Simulation summary

Formula	System	Theory	Remark	Result
gaseous PdI	name: palladium monoiodide	PBE0-D3(BJ)//ωB97X-D3(BJ)	not checked against measurements; includes a large, rough spin-orbit shift; probably a little low, as the bonds to iodine come out too short	vertical electron affinity 2.13 eV; anion vertical detachment energy 2.15 eV
SiO2(101) (α-cristobalite, single SiOH: 4.9 nm⁻²)	Cl atom (bonded to Al; accepting an H bond from O; one of 2 alike) of intact adsorbed AlMeCl2, θ = 0.61 nm⁻²	r2SCAN ΔSCF on r2SCAN+rVV10 geometries	not checked against measurements	core-level Cl 2p3/2 binding-energy shift (relative to Cl bonded to Al in gaseous AlMeCl2) -1.10 eV; initial-state part of the Cl 2p3/2 shift (relative to Cl bonded to Al in gaseous AlMeCl2) -0.36 eV; final-state (screening) part of the Cl 2p3/2 shift (relative to Cl bonded to Al in gaseous AlMeCl2) -0.74 eV
gas-phase OH⁺ formation via e⁻ + Sc(OH)2 → Sc(OH) + OH⁺ + 2e⁻	-	r2SCAN-D4//ωB97X-D3(BJ)	not checked against measurements	thermochemical threshold energy at 0 K 18.21 eV
the reaction AlH(CH3)I* → AlH(CH3)* + I* on Al-terminated Al3Ti(110)	-	r2SCAN+rVV10//rev-vdW-DF2	the same calculation in rev-vdW-DF2 missed its lab check	activation barrier from the adsorbed reactant 0.08 eV; energy of the transition state relative to the gas-phase reactant -2.03 eV
N2 on the hydroxylated (001) facet of anatase-phase TiO2 carrying 4.7 terminal OH groups per nm²	adsorbed without dissociation, 0.78/nm²	RPBE-D3//r2SCAN+rVV10	not checked against measurements; the real surface's reconstruction is left out	adsorption energy (negative if bound) -0.19 eV
polar orthorhombic (Pca21) HfO2 with Al on 6.25% of the cation sites and compensating vacancies on 1.56% of the O sites	(111) film at +1% biaxial strain, one quasi-random Hf30Al2O63 cell, uniform polarization reversal with oxygen crossing the cation planes, through Pbcm	DFT (PBEsol)	not checked against measurements	switching barrier 165.2 meV per formula unit; energy of the reversed state relative to the start, with the dopants left in place 16.4 meV per formula unit; spontaneous polarization (half the charge switched along c) 73.1 μC/cm²
the aqueous cleavage of the Si-H bond of Si(OH)2F-H by F⁻	3 further explicit waters, etchant at 1 mol/L, associative path	PBE0-D3(BJ)/SMD//B3LYP-D4	this method missed its lab check	Gibbs energy of the reactant complex relative to the separated reactants (25 °C) 4.8 kJ/mol; Gibbs energy of the first transition state relative to the separated reactants (Si-F forms, 25 °C) 20.1 kJ/mol; Gibbs energy of the first intermediate relative to the separated reactants (adduct, 25 °C) 3.3 kJ/mol; Gibbs energy of the second transition state relative to the separated reactants (Si-H breaks, 25 °C) 68.0 kJ/mol; Gibbs energy of the second intermediate relative to the separated reactants (with the bond broken and a new group on the center, 25 °C) 51.6 kJ/mol; Gibbs energy of the third transition state relative to the separated reactants (2 H transfers, 25 °C) 51.1 kJ/mol
gas-phase reaction Al(CH3)ClI → AlClI + CH3	-	ωB97M-V//PBE0-D3(BJ)	not checked against measurements	reaction enthalpy at 298 K 349.0 kJ/mol
bimolecular oxidative-addition reaction between RuCl2(CO)2(g) and H2(g) producing RuH2Cl2(CO)2(g)	-	CCSD(T)//ωB97X-D3(BJ)	the same calculation in ωB97M-V missed its lab check on transition metals' reaction enthalpies; a species has a lower, rearranged form	reaction enthalpy at 298 K -14.5 kJ/mol
wurtzite Al0.67Sc0.33N(0001) film sandwiched between Ti-terminated TiN(111) electrodes under short-circuit conditions	8 cation planes thick, ordered alloy with zigzag chains of the rarer cation, rock-salt TiN strained to fit the film, abrupt single-domain model, with 1/3 N removed for each outermost cation at its top interface, at the bottom electrode	r2SCAN+rVV10	this method missed its lab check; the electrode is strained by up to 5.6%; includes any change in the interface's bonding	change in the electron barrier on polarization switching (pointing away from the electrode minus toward it) -1.20 eV; change in the electron barrier on polarization switching (pointing away from the electrode minus toward it, scaled to a thick film) -1.14 eV; effective screening length -0.047 Å
a-Al2O3	one Kr atom, most stable site in a single supercell, center 2.25 Å from the nearest unperturbed host atom, shortest guest–host distance d(Kr–O) = 2.58 Å	PBE0-D3(BJ) on r2SCAN+rVV10 geometries	not checked against measurements; a learned potential made the glass	solution energy (from the free gas, negative if bound) 1.60 eV
bare Mo(110) slab	reaction MoOCl4 → MoOCl4* (between the inhibitors) at a full inhibitor layer of butanethiol (bound by BuSH → C4H9S* + ½ H2; 5.9 per nm²), 1.54 nm² supercell, gas pressure 10 Pa	transition-state theory on r2SCAN+rVV10	not checked against measurements; each molecule is taken to wait as the bound ion; from a constrained structure, not a true saddle; the adsorbed precursor is ionized, so this holds only at about one per cell; the inhibitors move aside, over an unknown barrier; the top may be a constrained point on the way into the layer; with estimated vibrations	log10 of the net rate per site in s⁻¹, ignoring competing reactions (250 °C) -10.0; log10 of the net rate per site in s⁻¹, ignoring competing reactions (400 °C) -5.1; log10 of the net rate per site in s⁻¹, ignoring competing reactions (550 °C) -2.7